DFT results

In<sub>4</sub>Sb<sub>3</sub>P (P-43m) by LDA (remark: doubtful) -> shear modulus (VRH average) 19.09 GPa, E<sub>VRH</sub> 51.07 GPa, elastic modulus C<sub>11</sub> 71.04 GPa, elastic modulus C<sub>12</sub> 42.95 GPa, elastic modulus C<sub>44</sub> 23.46 GPa, ν<sub>VRH</sub> 0.337
ScNbO4 (Pmc21) by MACE-MPA-0 (machine-learned potential) -> shear modulus (VRH average) 70.69 GPa, E<sub>VRH</sub> 182.7 GPa, ν<sub>VRH</sub> 0.292, longitudinal sound velocity v<sub>l</sub> (polycrystalline) 7.024 km s⁻¹, v<sub>t</sub> (polycrystal) 3.807 km s⁻¹, elastic Debye temperature θ<sub>D</sub> 561.1 K